{"formula": "amorphous In-Zn mixed oxide with a molar In-to-Zn ratio of 1:5", "case": "Zn atom (with a share of the trapped electrons; neighbours O at 1.95, 2.02 and 2.02 Å; nearest metal In at 2.55 Å; 4.16 Å from the defect) at interstitial H (charge -1; as a hydroxyl; nearest metals Zn at 2.4 Å, Zn at 2.4 Å, Zn at 2.7 Å, Zn at 2.7 Å and Zn at 3.0 Å)", "xc": "r²SCAN", "remark": "not checked against measurements; a learned potential made the glass; it may ionize in a larger cell; metals trap two of the electrons, and in HSE06 such forms are almost never as stable as charge +1; includes a lasting rearrangement of the glass; without the cell's charged background, about 0.2 eV higher per unit of positive charge; with the core hole its sign may differ", "Zn 1s binding energy shift in the initial-state approximation, relative to the Zn mean in the pristine film [eV]": 0.66, "initial-state contribution to the Zn 1s binding energy shift, referenced to the same atom with no defect present [eV]": 0.58}
{"formula": "amorphous In-Ga-Zn oxide (In:Ga:Zn = 2:1:3)", "case": "Zn atom (bonded to 4 O; to 5 O without the defect; 2.44 Å from the defect) at an O vacancy (charge 0; the missing O was bonded to 1 Ga and 3 Zn; nearest metals Ga at 1.6 Å, Zn at 1.7 Å, Zn at 1.9 Å, Zn at 2.4 Å and Zn at 3.4 Å)", "xc": "r²SCAN", "remark": "not checked against measurements; a learned potential made the glass; with the core hole its sign may differ", "Zn 1s binding energy shift in the initial-state approximation, relative to the Zn mean in the pristine film [eV]": -0.01, "initial-state contribution to the Zn 1s binding energy shift, referenced to the same atom with no defect present [eV]": 0.24}
{"formula": "amorphous mixed oxide of indium, gallium and zinc in the atomic proportions 1:3:6", "case": "Zn atom (bonded to 4 O; 2.05 Å from the defect) at an O vacancy (charge +2; the missing O was bonded to 1 Ga and 3 Zn; nearest metals Zn at 2.0 Å, Zn at 2.0 Å, Ga at 2.2 Å, Zn at 2.8 Å and Ga at 3.0 Å)", "xc": "r²SCAN", "remark": "not checked against measurements; a learned potential made the glass; includes a lasting rearrangement of the glass; without the cell's charged background, about 0.2 eV higher per unit of positive charge; with the core hole its sign may differ", "Zn 1s binding energy shift in the initial-state approximation, relative to the Zn mean in the pristine film [eV]": 0.34, "initial-state contribution to the Zn 1s binding energy shift, referenced to the same atom with no defect present [eV]": 0.05}
{"formula": "amorphous Ga-Zn mixed oxide with a molar Ga-to-Zn ratio of 1:5", "case": "Zn atom (bonded to 4 O; 3.49 Å from the defect) at an O vacancy with one H 2.6 Å away (charge -1; as H on metal; the missing O was bonded to 1 Ga and 2 Zn; the metals nearest to the vacant site are Zn at 1.4 Å, Zn at 1.5 Å, Zn at 1.8 Å, Ga at 2.5 Å and Zn at 2.9 Å)", "xc": "r²SCAN", "remark": "not checked against measurements; a learned potential made the glass; it may ionize in a larger cell; metals trap two of the electrons, and in HSE06 such forms are almost never as stable as charge +1; without the cell's charged background, about 0.2 eV higher per unit of positive charge; with the core hole its sign may differ", "Zn 1s binding energy shift in the initial-state approximation, relative to the Zn mean in the pristine film [eV]": 0.34, "initial-state contribution to the Zn 1s binding energy shift, referenced to the same atom with no defect present [eV]": -0.10}